| Compound | Space group | Case | Theory | Remark | Surface formation energy [J/m²] |
|---|---|---|---|---|---|
| Ti4Mo3 | #8 | (010) face, 4.7 Å thick | PBEsol | - | 2.55 |
| scheelite-type CaMoO4 | I41/a | (001) surface, 8.5 Å film | r²SCAN+rVV10 | doubtful: it includes the strain energy of another functional's geometry | 0.72 |
| cadmium hexafluorozirconate | #225 | (001) face, 16.9 Å thick | GAM | doubtful: it includes the strain energy of another functional's geometry | 0.27 |
| LaNiCu2 | P-1 | (001) surface, 18.0 Å film | HSE12s | doubtful: it includes the strain energy of another functional's geometry | 1.12 |